Task: estimate the DFT-r2SCAN result for Rh2BaAsP (I4mm, #107).
Answer: Bader volume averaged over Ba sites 26.1 Å3, Bader volume averaged over Rh sites 17.5 Å3, Bader volume averaged over As sites 22.5 Å3 and Bader volume averaged over P sites 19.4 Å3

Task: estimate the DFT-r2SCAN result for InIr2B2 (I4/mmm, #139).
Answer: Bader volume averaged over Ir sites 17.9 Å3, Bader volume averaged over In sites 16.0 Å3 and Bader volume averaged over B sites 5.7 Å3

Q: What does DFT-r2SCAN give for Sc6P2S (P21/c)?
A: The Bader volume averaged over Sc sites is 16.2 Å3, the Bader volume averaged over P sites is 29.4 Å3 and the Bader volume averaged over S sites is 23.4 Å3.

Task: estimate the r²SCAN+rVV10 result for Bi2Cs3 (C2/c, #15).
Answer: Bader volume averaged over Cs sites 43.1 Å3 and Bader volume averaged over Bi sites 60.3 Å3

Task: estimate the DFT-r2SCAN result for IrRhSrP2 (I-4m2, #119).
Answer: Bader volume averaged over Sr sites 18.7 Å3, Bader volume averaged over Rh sites 16.4 Å3, Bader volume averaged over Ir sites 19.3 Å3 and Bader volume averaged over P sites 19.2 Å3

Task: estimate the DFT-r2SCAN result for Sc2UCa3As6 (C2/m, #12).
Answer: Bader volume averaged over Ca sites 14.0 Å3, Bader volume averaged over U sites 19.8 Å3, Bader volume averaged over Sc sites 11.5 Å3 and Bader volume averaged over As sites 33.6 Å3

Task: estimate the DFT-r2SCAN result for FeLaSi2 (Cmcm, #63).
Answer: Bader volume averaged over La sites 21.1 Å3, Bader volume averaged over Fe sites 14.0 Å3 and Bader volume averaged over Si sites 19.6 Å3

Q: What does r²SCAN+rVV10 give for C30H30CoN4O10 (P-1, #2)?
A: The Bader volume averaged over N sites is 9.4 Å3, the Bader volume averaged over H sites is 6.1 Å3, the Bader volume averaged over Co sites is 9.4 Å3, the Bader volume averaged over C sites is 10.0 Å3 and the Bader volume averaged over O sites is 14.8 Å3.

Task: estimate the DFT-r2SCAN result for FeNi (Pnma).
Answer: Bader volume averaged over Fe sites 10.8 Å3 and Bader volume averaged over Ni sites 11.8 Å3

Task: estimate the DFT-r2SCAN result for EuTeO3Br (Pnma, #62).
Answer: Bader volume averaged over Eu sites 15.9 Å3, Bader volume averaged over Te sites 21.0 Å3, Bader volume averaged over Br sites 39.5 Å3 and Bader volume averaged over O sites 17.0 Å3

Task: estimate the DFT-r2SCAN result for Sn3Au3Sb (P21/m, #11).
Answer: Bader volume averaged over Au sites 25.7 Å3, Bader volume averaged over Sn sites 23.1 Å3 and Bader volume averaged over Sb sites 31.2 Å3

Q: What does DFT-r2SCAN give for Sr5Mg4Ag (P4/mmm)?
A: The Bader volume averaged over Sr sites is 24.9 Å3, the Bader volume averaged over Mg sites is 46.4 Å3 and the Bader volume averaged over Ag sites is 42.9 Å3.